{"formula": "lithium platinum hydride (Li2PtH3)", "sg": "Immm, #71", "xc": "r²SCAN", "smallest principal value of the phonon-limited resistivity tensor at 300 K [μΩ-cm]": 4.63, "resistivity anisotropy ρ_max/ρ_min": 118.41, "phonon-limited resistivity at 77 K from the Ziman formula (r2SCAN) [μΩ-cm]": 1.01, "phonon-limited (1/ρ)(dρ/dT) at T = 300 K from r2SCAN [% per K]": 0.523, "electron transport lifetime τtr at 300 K (Drude model, r2SCAN) [fs]": 17.3, "intraband plasma energy at the r2SCAN level [eV]": 5.83}
{"formula": "Ca5Ti2Sb6", "sg": "Pbam", "xc": "r²SCAN", "calculated E_gap [eV]": 0.69}
{"formula": "Ca2BN5", "sg": "R-3m, #166", "xc": "r²SCAN", "V/N [A^3/atom]": 15.4}
{"formula": "Ba2ZnS3", "sg": "Pnma", "xc": "r²SCAN", "magnetic moment per atom [μB per atom]": 0.00}
{"formula": "MgTiO5PF", "sg": "P212121, #19", "case": "compare: mixture", "xc": "LDA against the same mixture", "LDA energy relative to the mixture of competing phases [meV per atom]": 61}
{"formula": "cesium dititanate", "sg": "P-43m, #215", "xc": "r²SCAN+rVV10", "formation enthalpy [eV atom⁻¹]": -2.81}
{"formula": "barium nitride (Ba3N)", "sg": "P63/mcm, #193", "xc": "r²SCAN+D3", "V/N [A^3/atom]": 44.8}
{"formula": "mercury tin fluoride (Hg3SnF6)", "sg": "P21/c, #14", "xc": "r²SCAN with independent particles and HSE06's gap, where absorption reaches 1 per μm", "remark": "by direct transitions alone, 0.10 eV above the indirect gap", "threshold energy hν for an absorption coefficient of 1 per micron [eV]": 3.51}